{"compound": "orthorhombic Co7Ni3", "space_group": "Amm2", "method": "r2SCAN", "density of electronic states at εF [per eV per atom]": 0.74}
{"compound": "monoclinic La3PSe2", "space_group": "C2/m", "method": "r2SCAN+rVV10", "density of electronic states at εF [per eV per atom]": 0.42}
{"compound": "orthorhombic Al5Fe6Mo", "space_group": "Immm", "method": "r2SCAN", "density of electronic states at εF [per eV per atom]": 0.56}
{"compound": "trigonal AlCuPdZr", "space_group": "P-3m1", "method": "r2SCAN", "density of electronic states at εF [per eV per atom]": 0.51}
{"compound": "tetragonal Ge3Rh4SnY2", "space_group": "P-4m2", "method": "r2SCAN", "density of electronic states at εF [per eV per atom]": 0.50}
{"compound": "hexagonal Pt2SnTm", "space_group": "P63/mmc", "method": "r2SCAN", "density of electronic states at εF [per eV per atom]": 0.41}
{"compound": "tetragonal iron distannide (FeSn2)", "space_group": "I4/mcm", "method": "r2SCAN", "density of electronic states at εF [per eV per atom]": 0.18}
{"compound": "Ti2Te3", "space_group": "R-3", "method": "r2SCAN+rVV10", "density of electronic states at εF [per eV per atom]": 0.49}
{"compound": "orthorhombic BaCu2Si3", "space_group": "Cmcm", "method": "r2SCAN", "density of electronic states at εF [per eV per atom]": 0.36}
{"compound": "trigonal AuInTe", "space_group": "P3m1", "method": "r2SCAN+rVV10", "density of electronic states at εF [per eV per atom]": 0.36}
{"compound": "Ba7Mn8V2O10F23", "space_group": "Cmmm", "method": "r2SCAN+U", "density of electronic states at εF [per eV per atom]": 0.069}
{"compound": "orthorhombic NiSiY", "space_group": "Pnma", "method": "r2SCAN", "density of electronic states at εF [per eV per atom]": 0.55}
{"compound": "orthorhombic IrSn2Y3", "space_group": "Pnma", "method": "r2SCAN", "density of electronic states at εF [per eV per atom]": 0.43}
{"compound": "hexagonal Ho2Mn12P7", "space_group": "P-6", "method": "r2SCAN", "density of electronic states at εF [per eV per atom]": 0.54}
{"compound": "rhombohedral Al3Ge3La", "space_group": "R-3", "method": "r2SCAN", "density of electronic states at εF [per eV per atom]": 0.042}
{"compound": "cubic AuNiSn", "space_group": "F-43m", "method": "r2SCAN", "density of electronic states at εF [per eV per atom]": 0.50}